First-principles data

hybrid DFT (HSE06) gives ScTe in P4/nmm a density of states within about 0.2 eV of the Fermi level of 0.507 states/eV per atom and a mean Fermi velocity of 4.619 10⁵ m/s.
hybrid DFT (HSE06) gives Ag$_{3}$Cu$_{4}$(010) in #8 (6.9-Å-thick slab) a density of states within about 0.2 eV of the Fermi level of 0.225 states/eV per atom.